Computed values

A Zn atom (bonded to 3 O and 1 H; to 4 O without the defect; 1.88 Å from the defect) at an O vacancy holding one H (charge +1; as H on metal; the missing O was bonded to 1 In, 1 Ga and 2 Zn; nearest metals Zn at 1.9 Å, Ga at 1.9 Å, In at 2.2 Å, Zn at 2.4 Å and In at 3.4 Å) in amorphous In-Ga-Zn oxide (In:Ga:Zn = 1:1:2) was studied in DFT (r2SCAN) (remark: not checked against measurements; a learned potential made the glass; without the cell's charged background, about 0.2 eV higher per unit of positive charge; with the core hole its sign may differ), where its Zn 1s binding energy shift in the initial-state approximation, relative to the Zn mean in the pristine film equals 0.63 eV and its initial-state Zn 1s core-level binding energy shift relative to the same atom in the defect-free structure equals 0.65 eV.
gaseous SiMe(NiPr2) (name: (diisopropylamido)(methyl)silicon) was studied in ωB97M-V//ωB97X-D3(BJ) (remark: not checked against measurements), where its adiabatic IP equals 7.26 eV.
IrSrP in P213, no. 198 (r2SCAN structure) was studied in r²SCAN + Boltzmann transport with a constant mean free path (remark: this method missed its lab check), where its apparent charge-carrier density from the modulus of the mean Hall constant at 295 K equals 0.644 ×10²² cm⁻³ and its Hall mobility μH at 295 K per nanometer of mean free path equals 2.55 cm2/V·s.
An O atom (bonded to 3 In and 1 Zn at 2.07 to 2.18 Å) in amorphous InGaZnO4 (defect-free, quenched sample 2) was studied in DFT (r2SCAN) (remark: such values missed their lab check; a learned potential made the glass), where its ¹⁷O quadrupole coupling constant (C_Q) equals 2.10 MHz and its asymmetry parameter η of the electric field gradient tensor equals 0.38.
Within r²SCAN+rVV10, MoO2Cl2 adsorbed on a full inhibitor layer of dichlorodimethylsilane (bound by SiMe2Cl2 → SiC2H6* + 2 Cl*; 2.0 per nm²) on W(110) (clean surface) (1.48 nm² cell) (remark: the inhibitors move aside, over an unknown barrier) is found to have a shortest molybdenum–tungsten distance, from the molecule to the surface of 2.68 Å, a shortest oxygen–tungsten distance, from the molecule to the surface of 1.95 Å, a Mo height of the precursor above the pristine layer's top heavy atom of -1.6 Å and a net charge of the adsorbed molecule by Bader charge analysis of -1.60 e.
Within LC-ωPBE-D3(BJ)/SMD//B3LYP-D4 with no outer waters, the aqueous conversion of [MoO2(C4H3O6)(OH)(H2O)]²⁻ (distorted octahedral, singlet, ligand bound by 1 alcohol O and 1 carboxyl O, protonated at alcohol O) to [MoO2(C4H3O6)(OH)]²⁻ (octahedral, singlet, ligand bound by 1 alcohol O, 1 alcohol OH and 1 carboxyl O, protonated at coordinated alcohol O) (balanced by liquid water; ligand, in any protonation state: L-tartrate) (remark: not checked against measurements) is found to have a standard Gibbs energy change at 25 °C of -1.5 kJ mol⁻¹.
the aqueous cleavage of the Si-O bond of Si(OH)3-OH by NH2OH (by its O) (3 further explicit waters, etchant at 1 mol/L, associative path) was studied in r²SCAN-D4/SMD//B3LYP-D4 (remark: this method missed its lab check), where its maximum Gibbs energy rise from the reactants or any minimum to a later transition state at 25 °C equals 65.1 kJ mol⁻¹ and its per-bond log10 TST rate (rate in s⁻¹) for 1 M etchant at T = 25 °C equals 1.4.
Within transition-state theory on optB88-vdW//r²SCAN+rVV10, the reaction [C4H9S]* + MoCl5 → Cl* + [C4H9S]MoCl4 at a full inhibitor layer of butanethiol (bound by BuSH → C4H9S* + H*; 0.7 per nm²) on dehydrated a-SiO2 (1.4 free OH nm⁻², strained and exposed Si) (1.45 nm² cell, gas at 10 Pa) (remark: not checked against measurements; an unconfirmed saddle; one patch of a glass that a learned potential made; the slab has a lower form; with estimated vibrations) is found to have a log10(net TOF / s⁻¹) at 250 °C, without competing reactions of -1.8, a log10(net TOF / s⁻¹) at 400 °C, without competing reactions of -1.7 and a log10(net TOF / s⁻¹) at 550 °C, without competing reactions of -1.6.
Within r²SCAN (VASP), substitutional V on the Si site at the (4,4) quadruple Shockley stacking fault on the (0001) plane in silicon carbide (SiC) in P63mc, no. 186 (4H polytype, Zhdanov numbers counted towards the Si face, charge +1) (remark: not checked against measurements; uncertain by about 0.01 eV from the potential step across the fault) is found to have an energy change on moving the guest from a bulk cubic site on its lower-energy side of the polar fault to the site nearest the fault plane (negative if bound) of 0.125 eV and an energy change on moving the guest from a bulk cubic site on its lower-energy side of the polar fault to the lowest-energy site near the fault (negative if bound) of 0.081 eV.
gaseous POCl (name: chlorooxophosphorus) was studied in r²SCAN-D4//ωB97X-D3(BJ) (remark: not checked against measurements), where its VIE equals 11.02 eV, its adiabatic IP equals 10.77 eV, its EA_vert equals 1.12 eV, its AEA equals 1.48 eV and its vertical detachment energy of the anion equals 1.70 eV.
Within ωB97M-V//ωB97X-D3(BJ), loss of Br⁺ from gas-phase CBr2I⁺ leaving neutral CBrI (remark: not checked against measurements) is found to have a dissociation energy at 0 K of 6.38 eV.
The reaction Hhfac → hfac* + H* (by O-H scission; Hhfac = hexafluoroacetylacetone (enol)) on amorphous HfO2 with 6.7 OH per 100 Å² of surface (1.19 nm² cell) was studied in ωB97M-V//r²SCAN+rVV10 (remark: not checked against measurements; one patch of a glass that a learned potential made), where its E(adsorbed products) − E(separated reactants) equals -1.82 eV.
the reaction CuO(hfac)* → Cu(hfac)* + O* on Cu(111) (hfac: hexafluoroacetylacetonate) was studied in rev-vdW-DF2, where its Cu-O separation at the saddle point for the dissociating bond equals 2.73 Å, its rigid-slab imaginary frequency at the first-order saddle point, given as a positive number equals 6 1/cm, its Bader charge on the adsorbate in the transition state (net) equals -1.15 e and its ZPE(TS) − ZPE(reactant state) equals -0.01 eV.
Within transition-state theory on r²SCAN+rVV10, the reaction HfI4 → HfI3* + I* at a full inhibitor layer of (dimethylamino)trimethylsilane (bound by SiMe3(NMe2) → SiC5H14N* + ½ H2; 1.9 per nm²) on Ru(0001) (clean surface) (1.57 nm² cell, gas at 10 Pa) (remark: not checked against measurements; from a constrained structure, not a true saddle; other bonds change too; the inhibitors move aside, over an unknown barrier; the top may be a constrained point on the way into the layer; with estimated vibrations) is found to have a log10(net TOF / s⁻¹) at 150 °C, without competing reactions of 3.8, a log10(net TOF / s⁻¹) at 250 °C, without competing reactions of 3.3 and a log10(net TOF / s⁻¹) at 350 °C, without competing reactions of 2.7.
the gas-phase dissociative electron attachment e⁻ + Rh(SiH3)(CO)2 → Rh(CO)2 + SiH3⁻ was studied in PBE0-D3(BJ)//ωB97X-D3(BJ) (remark: not checked against measurements), where its thermochemical threshold Eth(0 K) equals 1.47 eV.
Al diffusion via vacancies in TiRu in Pm-3m, no. 221 (on Ti's site, paired with a vacancy of Ti) was studied in RPBE on r²SCAN geometries (remark: the same calculation in r2SCAN missed its lab check; an upper bound), where its activation energy for diffusion with a frozen-in vacancy concentration equals 2.66 eV.
the hcp Ru(0001) / Lu-terminated C15 Al2Lu(111) junction (listed from the bottom up, matched at 4:1 surface cells, strained by up to 0.4%, close-packed rows parallel) was studied in RPBE (remark: the same calculation in r2SCAN missed its lab check; an idealized interface), where its work of adhesion between the lower Ru and the upper Al2Lu equals 3.60 J m⁻².
An O atom (bonded to 4 In at 2.15 to 2.31 Å) in amorphous indium gallium oxide with an atomic In:Ga ratio of 3:1 (defect-free, quenched sample 3) was studied in r²SCAN with semicore states (remark: such values missed their lab check; a learned potential made the glass), where its ¹⁷O quadrupole coupling constant (C_Q) equals 2.25 MHz.
Within DFT (r2SCAN), substitutional O (O_Si) in the off-centre configuration in trimolybdenum silicide (Mo3Si) in Pm-3n, no. 223 is found to have a relaxation volume in a 216-site supercell of 0.9 Å^3, a nearest defect atom–Mo distance of 2.02 Å, a displacement of the O defect atom from its site center of 1.00 Å and a Bader charge on the O point-defect atom of -1.13 e.
A surface Al atom (bonded to 3 O and Cl; 2.1 Å below the surface's top heavy atom; one of 7 alike) of chlorinated α-Al2O3(0001), with 5.1 terminal Cl and 5.1 bridging OH per nm² was studied in r²SCAN+rVV10, where its shortest Al–O bond length equals 1.74 Å, its length of the longest aluminum–oxygen bond equals 1.84 Å and its bond length d(Al-Cl) equals 2.09 Å.
An H atom (of a hydroxyl; nearest O at 0.966 and 2.34 Å; its O has Ga at 1.93 Å (which has 5 O), Zn at 1.93 Å (4 O)) at interstitial H (charge -1; as a hydroxyl; nearest metals Zn at 2.4 Å, Ga at 2.4 Å, Zn at 2.6 Å, Ga at 2.9 Å and Zn at 3.2 Å) in amorphous In-Ga-Zn oxide (In:Ga:Zn = 1:3:6) was studied in DFT (r2SCAN) (remark: such values missed their lab check, which had only other elements; a learned potential made the glass; it may ionize in a larger cell; metals trap two of the electrons, and in HSE06 such forms are almost never as stable as charge +1), where its electric quadrupole coupling constant C_Q of the ²H nucleus equals 0.296 MHz and its asymmetry parameter η of the electric field gradient tensor equals 0.08.
Interstitial O in β-silicon nitride (charge -1, spin 1/2, about Cs symmetry) was studied in hybrid DFT (HSE06) (remark: this charge is never the stable one), where its integrated spin density summed over all N sites equals 0.25 electrons, its integrated spin density summed over all O sites equals 0.76 electrons and its integrated spin density summed over all Si sites equals -0.02 electrons.
An F atom (bonded to Ir of the surface) of reacted hexafluorobutadiene (split into F (on Ir) and C4F5 (on Ir and O)) on Ir(111), with a quarter layer of O in fcc hollows (2×2) (coverage 0.98 per nm²) was studied in r²SCAN+rVV10 (remark: other products may be lower), where its d(F–Ir_surf) equals 1.96 Å and its height relative to the topmost heavy atom of the surface before adsorption equals 0.7 Å.
A Zn atom (neighbours O at 1.95, 1.99, 2.01 and 2.19 Å; nearest metal Zn at 2.77 Å; 2.56 Å from the defect) at an O vacancy (charge +2; the missing O was bonded to 2 In, 1 Ga and 1 Zn; nearest metals Ga at 2.0 Å, In at 2.1 Å, In at 2.5 Å, Zn at 2.6 Å and Zn at 3.2 Å) in a-InGaZnO (In:Ga:Zn = 4:2:3) was studied in DFT (r2SCAN) (remark: not checked against measurements; a learned potential made the glass; without the cell's charged background, about 0.2 eV higher per unit of positive charge; with the core hole its sign may differ), where its Zn 1s binding energy shift in the initial-state approximation, relative to the Zn mean in the pristine film equals 0.85 eV and its initial-state Zn 1s core-level binding energy shift relative to the same atom in the defect-free structure equals 0.46 eV.